| Formula | Symmetry | Case | Functional | Remark | Result |
|---|---|---|---|---|---|
| amorphous InGaZnO_x (In/Ga/Zn molar ratio 10/1/1) | - | O atom (bonded to 3 In and 1 Ga; 2.86 Å from the defect) at an O vacancy holding one H (charge +1; as H on metal; the missing O was bonded to 4 In; nearest metals In at 2.0 Å, In at 2.3 Å, In at 2.6 Å, In at 2.7 Å and Ga at 3.4 Å) | LAK on r2SCAN geometries | such values missed their lab check; a learned potential made the glass | ¹⁷O C_Q 1.14 MHz |
| bare RuAl(110) | - | C atom (bonded to H, O and 2 C) of intact adsorbed iPrOH, coverage 1.00 per nm² | r2SCAN ΔSCF on r2SCAN+rVV10 geometries | not checked against measurements | core-level C 1s binding-energy shift (relative to C bonded to H, O and 2 C in gaseous iPrOH, after adding the adsorbate-free surface's work function) -0.70 eV; initial-state part of the C 1s shift (relative to C bonded to H, O and 2 C in gaseous iPrOH, after adding the adsorbate-free surface's work function) 1.47 eV; final-state (screening) part of the C 1s shift (relative to C bonded to H, O and 2 C in gaseous iPrOH, after adding the adsorbate-free surface's work function) -2.17 eV |
| the reaction CH3CNC(CH2)CH2* → CH2C(CH2)NCCH2* + H* on Al-terminated θ-CuAl2(001) | - | - | optB88-vdW//rev-vdW-DF2 | not checked against measurements; the surface itself rearranges | surface reaction energy ΔE, each adsorbate in its own cell 0.16 eV |
| am-InGaZnO₄ | - | Zn atom (bonded to 4 O; 3.92 Å from the defect) at an O vacancy holding one H (charge -1; as H on metal; the missing O was bonded to 1 In, 1 Ga and 1 Zn; nearest metals Zn at 2.0 Å, In at 2.1 Å, Ga at 2.2 Å, Ga at 2.6 Å and Ga at 2.9 Å) | HSE06 on r2SCAN geometries | such values missed their lab check; a learned potential made the glass; it may ionize in a larger cell; metals trap two of the electrons, and in HSE06 such forms are almost never as stable as charge +1 | zinc-67 quadrupolar coupling C_Q -21.3 MHz |
| gas-phase reaction [AlH2(OEt)]2 → 2 AlH2(OEt) | - | - | r2SCAN-D4//PBE0-D3(BJ) | not checked against measurements | ΔH_298K of dissociation 252.0 kJ/mol |
| NiSi | Pnma | S migration by the interstitial mechanism, at rest S takes a site of Ni and pushes that atom out | RPBE on rescaled r2SCAN geometries | not checked against measurements; the small cell strains the saddle, raising its energy; an unconverged hop may be higher; a lower path may have been missed | migration energy E_m along [010] excluding zero-point energy 1.19 eV; energy barrier for [010] diffusion with zero-point vibrational energy from r2SCAN 1.19 eV |
| H abstraction from adsorbed SiHOC(CH₃)(CHC(CH₃)(O)), giving SiOC(CH₃)(CHC(CH₃)(O))* + H*, on Cu(111) | - | - | rev-vdW-DF2 | - | transition-state Si–H bond length for the bond being broken 2.02 Å; ν_imag of the transition state (magnitude, slab frozen) 598 cm-1; net atomic Bader charges summed over the adsorbate in the transition state -0.07 e; ZPVE correction to the forward barrier height -0.10 eV |
| HfO₂ (Pca2₁) doped with Ce at 6.25% of the cation sublattice | - | (001) layer, -3% biaxial strain, one quasi-random Hf₃₀Ce₂O₆₄ structure, lowest polarization-inversion path found with no constraint on the path, 32 formula units | r2SCAN+rVV10 | not checked against measurements; the path passes a structure below both polar states | switching barrier E_b 33.7 meV per formula unit |
| amorphous HfO₂ with 6.7×10¹⁴ OH/cm² | - | reaction FC6H4NH2 → FC6H4NH2* (which only swaps a proton with the surface), cell footprint 1.19 nm², gas pressure set to 10 Pa | transition-state theory on HSE06-D3(BJ)//r2SCAN+rVV10 | r2SCAN+rVV10 missed its lab check on sticking probabilities; a lower path may exist; one patch of a glass that a learned potential made; the saddle may be that of another motion; the step only swaps a proton, and leaves the molecule whole | Arrhenius activation energy of the reaction from the adsorbed state at 250 °C 1.14 eV; log10(k/s⁻¹) from the adsorbed state at 250 °C 2.1; base-10 logarithm of the per-site forward rate in s⁻¹ at 250 °C, assuming no reverse reaction 1.5 |
| organosilicate glass (SiCOH) with CH3/Si = 1 (Si₂₂C₂₂O₃₃H₆₆ model) | - | one He atom, lowest-energy site in one cell, centered 2.73 Å from the nearest atom of the pristine glass, shortest contact He–H 2.74 Å | r2SCAN+rVV10 | not checked against measurements; the glass is a bond-switching model | incorporation energy E_inc (free-gas reference, negative means bound) -0.03 eV; zero-point energy (ZPE) contribution to the energy of solution 0.01 eV |
| gas-phase EI fragmentation PO₂Cl + e⁻ → [POCl]⁺ + O + 2e⁻ | - | - | r2SCAN-D4//ωB97X-D3(BJ) | not checked against measurements | thermodynamic energy threshold E_thr at 0 K 15.80 eV |
| isolated neutral Ti–Rb diatomic system | - | lowest-energy electronic solution found, classical scattering integral over the repulsive part of the pair potential, energy as E_CM | scalar-relativistic PBE0 | not checked against measurements | cross section for momentum transfer at an energy of 100 eV 4.22 Å²; cross section for momentum transfer at an energy of 300 eV 2.51 Å²; cross section for momentum transfer at an energy of 1000 eV 1.27 Å²; cross section for momentum transfer at an energy of 3000 eV 0.616 Å² |
| hydrolytic Si–N scission by liquid H2O in a Si(NHSiH₃)₂F-NHSiH₃ cluster representing silicon nitride | - | 3 additional explicit water molecules, pure water, associative mechanism | B3LYP-D4/C-PCM | this method missed its lab check; ωB97M-V's Si-N barriers are far below those from measured etch rates | Gibbs free energy rise ΔG (25 °C, between the two barrier-defining points of ωB97M-V) 76.3 kJ/mol |
| O atom loss from gaseous (COF)₂ to form CFCFO | - | parent molecule: oxalyl fluoride | CCSD(T)//ωB97X-D3(BJ) | not checked against measurements; a ground state's spin is unsure | BDE(0 K) 7.64 eV |
| the (10-11) twin boundary in WC-type MoP | - | - | PBEsol + Landauer transport | the same calculation in r2SCAN missed its lab check on pure metals' clean boundaries | specific resistance 1.37 fΩ m²; mean electron reflectance 48.9 %; areal Landauer conductance 0.3581 ×10¹⁵ S/m² |
| GaAs | F-43m | Si on Ga's site at the antiphase boundary on (110), after sliding sideways from the ideal structure, charge +1 | HSE06 on r2SCAN geometries (VASP) | not checked against measurements; the reference site may not be converged | ΔE_seg (site adjacent to the fault plane, nearest position, negative = segregation favored) -0.215 eV |
| TaHCp adsorbed on N-terminated ε-TaN(10-11) | - | - | r2SCAN+rVV10//rev-vdW-DF2 | the same calculation in rev-vdW-DF2 missed its lab check | formation energy relative to Ta(s), CH₄(g) and H₂(g) 3.53 eV |
| gaseous ZrCl4(PH3) | - | name: tetrachloro(phosphine)zirconium | ωB97M-V//ωB97X-D3(BJ) | - | cation energy change on optimisation from the neutral molecule's geometry -0.84 eV; energy of the relaxed anion relative to the anion at the neutral geometry -0.47 eV |
| calcium fluoride | Fm3̄m, No. 225 | Sc_Ca, each chemical potential set to the energy per atom of the pure element | r2SCAN with HSE06 band edges | not checked against measurements | defect formation energy at mid-gap -0.74 eV; favored charge state for the Fermi level at the gap center 1 e |
| bare W(110) | - | ordered monolayer of the thiol C10H5F17S (R-SH → RS* + ½ H2, R = 1H,1H,2H,2H-perfluorodecyl), 3.54 molecules per nm², 1 per cell | optB88-vdW on rev-vdW-DF2 geometries | not checked against measurements | reaction energy per molecule relative to the uncoated surface and gas-phase molecules (negative = favorable) -3.45 eV |
| gas-phase dissociative ionization e⁻ + SiF(NMe2) → SiF⁺ + NMe2 + 2 e⁻ | - | - | ωB97M-V//ωB97X-D3(BJ) | not checked against measurements | thermodynamic energy threshold E_thr at 0 K 11.37 eV |
| amorphous InGaZnO_x (In/Ga/Zn molar ratio 4/2/3) | - | Zn atom (bonded to 5 O at 1.90 to 2.46 Å), quenched sample no. 5, free of defects | LAK on r2SCAN geometries | such values missed their lab check; a learned potential made the glass | zinc-67 quadrupolar coupling C_Q -25.3 MHz |
| amorphous InGaZnO_x (In/Ga/Zn molar ratio 3/1/2) | - | Ga atom (bonded to 4 O; 3.42 Å from the defect) at an O vacancy holding two H (charge +2; as one H on metal and a hydroxyl; the missing O was bonded to 1 In, 1 Ga and 2 Zn; nearest metals Zn at 1.7 Å, Ga at 2.0 Å, Zn at 2.1 Å, In at 3.0 Å and Ga at 3.4 Å) | DFT-r2SCAN | such values missed their lab check; a learned potential made the glass; includes a lasting rearrangement of the glass | ⁷¹Ga quadrupolar coupling constant C_Q -14.2 MHz; η_Q 0.59 |
| amorphous Si3N4 with 4.3 NH2 and 4.3 NH per nm² | - | reaction N-H* + CoCp2 → N-Co(C5H5)* + CpH (CoCp2 = bis(cyclopentadienyl)cobalt), 1.16 nm² cell, gas at 10 Pa | transition-state theory on rev-vdW-DF2//r2SCAN+rVV10 | this method missed its lab check on sticking probabilities; a lower path may exist; a spin crossing wasn't calculated; its edge-sharing tetrahedra may be unusually reactive; its electronic state is in doubt; one patch of a glass that a learned potential made; the slab has a lower form | log10 of net reaction events per site per second at 150 °C, disregarding competing reactions -14.7; log10 of net reaction events per site per second at 250 °C, disregarding competing reactions -11.9; log10 of net reaction events per site per second at 350 °C, disregarding competing reactions -9.3; log10 of net reaction events per site per second at 450 °C, disregarding competing reactions -7.6 |
| gaseous ZrO2 | - | name: zirconium dioxide | ωB97X-D3(BJ) | - | distance from the zirconium centre to a ligand oxygen atom 1.761 Å; O–Zr–O angle 110 deg |
| isolated neutral S–Ba diatomic system | - | lowest-energy state found, with respect to the isolated atoms | scalar-relativistic LDA | not checked against measurements | V(r = 1.2 Å) 75.15 eV; V(r = 1.3 Å) 49.62 eV; V(r = 1.4 Å) 31.79 eV; V(r = 1.5 Å) 19.91 eV; V(r = 1.6 Å) 11.89 eV; V(r = 1.8 Å) 2.355 eV |
| (110)Si/SiO₂ structure (model no. 2) | - | Si atom (bonded to 1 H at 1.45 Å and 3 O at 1.62 to 1.64 Å; 3.5 Å into the amorphous SiO2 from the interface) in a stack | HSE06 ΔSCF | atoms' shifts narrowly missed their lab check; one small model of the interface; the frozen core made Si's shifts 12% too large in test molecules; includes this model's interface dipole | Si 2p XPS peak shift towards higher binding energy from the average position inside the elemental silicon 3.26 eV |
| 4H-SiC | P63mc | P on C's site, 4H polytype, quasi-cubic (k) C site, charge +1 | DFT-HSE06 | - | on-site force constant of P along the softest direction 26.7 eV/Å²; intermediate principal value of the onsite force-constant tensor Φ_ii of the phosphorus atom 26.7 eV/Å²; on-site IFC of P (stiffest axis) 27.4 eV/Å² |
| BN | F-43m | Ti migration by the interstitial mechanism, path: the lowest for long-range travel, charge +2 | DFT-PBEsol | a rival form or path lies close; not checked against measurements | minimum eigenvalue of ΔP_ij = P_ij(saddle) − ⟨P_ij(ground state)⟩, averaged over orientations, P being the elastic dipole tensor (positive for expansion) -14.1 eV; middle eigenvalue of ΔP = P_saddle − ⟨P_ground state⟩, with ⟨ ⟩ the average over orientations (positive for lattice expansion) 3.5 eV; largest eigenvalue of ΔP_ij = P_ij(saddle) − ⟨P_ij(ground state)⟩ averaged over orientations (positive for lattice expansion) 12.8 eV |
| substitutional N on the O site in amorphous In-Zn-O (In:Zn = 1:1) | - | first shell of the O site before the defect is introduced: Zn at 1.97 Å, In at 2.17, 2.17 and 2.22 Å | HISS | a learned potential made the glass; not checked against measurements, and a related check on crystals missed; a single hole may be bound too weakly; one site in one model | E_c − ε(1+/0) 0.73 eV; E_c − ε(0/1−) 1.02 eV; ε(1+/0) − E_v 2.03 eV; ε(0/1−) − E_v 1.73 eV |
| added Ir atom in a-Ta₂N | - | relaxed from the largest voids, site-averaged | DFT-r2SCAN | this method missed its lab check; a learned potential made the glass; other atoms move most in some hops; single hops understate the barrier to diffusion | smallest single-jump activation barrier 1.53 eV; E_sol at the saddle point of the easiest hop, referenced to bulk Ir 0.82 eV |
| amorphous AlF₃ (a-AlF₃) | - | reaction Al(PMe3)2* + 3 F* → Al vacancy + AlF3(PMe3)2(g) at a top Al atom (originally bonded to 5 F), periodic surface cell, 1.39 nm² in area | r2SCAN+rVV10 | not checked against measurements; a state may be metastable; one site of one small amorphous model | energy required for desorption of the etch product 4.36 eV |